Computed values

high-pressure clinoenstatite (MgSiO3) (C2/c), substitutional bismuth on the silicon site (Bi_Si), on 1 of 8 sublattice sites by SOGGA => net spin magnetic moment per cell 1 μB, largest local spin magnetic moment μ_spin 0.202 μB
HfNi2Si2 (I4/mmm), substitutional manganese on the nickel site (Mn_Ni), on 1 of 10 sublattice sites by r2SCAN-L (remark: doubtful: it includes the strain energy of another functional's geometry) => ΔE_sub 0.73 eV
ordered V3Te0.5Se0.5 (Pm-3) by r2SCAN-L => computed VBM–CBM gap 0.00 eV
Ca2AgIn (Pmma), (001) surface plane, slab thickness = 10.5 Å by WC (remark: doubtful) => mean density of states in a window of roughly ±0.2 eV centred on E_F 0.798 states/eV per atom